First-principles data

At the PBEsol level, a single Ru adatom on α-cristobalite SiO2(101) with 4.9 NH2 per nm² (before reaction with the surface) (remark: the same calculation in r2SCAN+rVV10 missed its lab check; may include a change of the surface itself; an atom lies within the surface; the surface is metastable, as it has a lower form) shows an Eb = E_slab + E_atom − E_slab+atom of 3.12 eV.
At the CCSD(T)//ωB97X-D3(BJ) level, the gas-phase dissociative electron attachment e⁻ + SiBr(OMe) → Si(OMe)⁻ + Br (remark: not checked against measurements) shows a 0 K thermochemical limit for the reaction of 3.44 eV.
At the ωB97M-V//ωB97X-D3(BJ) level, the gas-phase dissociation GeMe3(NCO)⁻ → GeMe3 + NCO⁻ (remark: not checked against measurements; the ion is at best metastable; a dipole-bound anion wouldn't show in this basis) shows a dissociation energy D_0 of 0.30 eV.
According to harmonic transition-state theory on rev-vdW-DF2, the surface reaction Ru(acac)(CO)(ads) → Ru(CO)(ads) + acac(ads) on Ru(10-11) (acac: acetylacetonate) (remark: this method missed its lab check on barriers; the barrier may be too low, as DFT didn't follow the whole path) has a log10 kf(200 °C) in s⁻¹ of 3.9, a log10 kf(300 °C) in s⁻¹ of 5.6, a log10 kf(400 °C) in s⁻¹ of 6.7 and a log10 of the backward rate constant in site⁻¹ s⁻¹ at 300 °C and unit coverages of 4.6.
At the PBEsol on r2SCAN geometries level, the coherent twin interface on the (111) plane in Ag (Fm-3m) (εzz = +3% (z ∥ plane normal), enthalpy at the corresponding fixed σzz) (remark: not checked against measurements) shows a fault energy per unit area of 8.8 mJ/m².
At the PBEsol level, polar Pca2₁ orthorhombic HfO2 ((111) film, equibiaxial strain 0%, single domain, long axis labelled 1, polarization axis labelled 3 with its sense taken from the fluorite parent) (remark: not checked against measurements) shows a C44 of 92 GPa, a C55 of 93 GPa and a C66 of 135 GPa.
At the r2SCAN-D4/SMD//B3LYP-D4 with no outer waters level, the aqueous half-reaction [MoOF4(OH)]⁻ + H⁺ + e⁻ ⇌ [MoOF4(H2O)]⁻ (remark: the same calculation in ωB97M-V/SMD missed its lab check; the method's mean absolute error on like measurements is 0.26 V) shows a standard redox potential (vs. SHE) of 0.33 V.
According to r2SCAN+rVV10, MeCHO adsorbed on amorphous Al2O3 with 7.2 OH per nm² (coverage 0.90 per nm², reacted: 1 of its C on 1 O, its O on 2 Al, H2O came loose from the slab, and in the surface 2 Al-O and 1 O-H bonds opened and 1 O-H bond formed) (remark: not checked against measurements; one small patch, and a learned potential made the glass; the surface is metastable, as it has a lower form; other products may be lower) has an adsorption energy of the reacted state relative to the gas-phase molecule (negative if exothermic) of -1.14 eV.
At the DD-RSH-CAM level, Mo in an interstitial position (Mo_i) in rutile (TiO2) (remark: this charge state isn't settled) shows a distance between Mo and its nearest neighbor O in the +6 charge state of 1.75 Å, a distance between Mo and its nearest neighbor O in the +3 charge state of 1.98 Å, a distance between Mo and its nearest neighbor O in the +2 charge state of 2.00 Å, a distance between Mo and its nearest neighbor O in the +1 charge state of 2.04 Å and a distance between Mo and its nearest neighbor O in the 0 charge state of 2.00 Å.
At the optB88-vdW//r2SCAN+rVV10 level, the reaction O-H* + HfCp2Cl2 → O-Hf(C5H5)Cl2* + CpH (HfCp2Cl2 = dichlorobis(cyclopentadienyl)hafnium) on amorphous Ta2O5 with 4.7 OH/nm² (A = 1.27 nm² per cell) (remark: r2SCAN+rVV10 missed its lab check on barriers; one patch of a glass that a learned potential made; the slab has a lower form) shows an Ea from the adsorbed state of 1.01 eV and a TS energy relative to separated reactants of -0.57 eV.
According to r2SCAN, an O atom (bonded to 2 In and 2 Zn; 3.67 Å from the defect) at an O vacancy (charge 0; the missing O was bonded to 2 In and 2 Zn; nearest metals Zn at 1.7 Å, In at 2.0 Å, Zn at 2.3 Å, In at 2.5 Å and In at 3.2 Å) in amorphous In-Ga-Zn-O (In:Ga:Zn = 3:1:2) (remark: such values missed their lab check; a learned potential made the glass; it may ionize in a larger cell) has a ¹⁷O quadrupole coupling C_Q (eQV_zz/h) of 3.01 MHz and an electric field gradient asymmetry parameter of 0.19.
According to r2SCAN, SrPdSi (P213) (r2SCAN-optimized geometry) has a ρ₀λ figure of merit in the constant-mean-free-path approximation of 41.1 ×10⁻¹⁶ Ω m².